First-principles data

| compound | case | functional | remark | Bader charge on Ni in the ground state [e] | final-state partial charge on Ni from Bader analysis, including the charge of the core hole [e] |
|---|---|---|---|---|---|
| bare, unpassivated NiSi(010) (space group No. 62, Pnma setting, b shortest) | surface Ni atom (bonded to 4 Si, and to C and Zn of the adsorbate; 0.3 Å above the adsorbate-free surface's top heavy atom) beside intact adsorbed ZnEt2, areal coverage of 0.44 per square nanometer | r2SCAN on r2SCAN+rVV10 geometries | the thin slab distorts; the surface is metastable, as it has a lower form; at best metastable, as a reacted form is lower | -0.32 | 0.02 |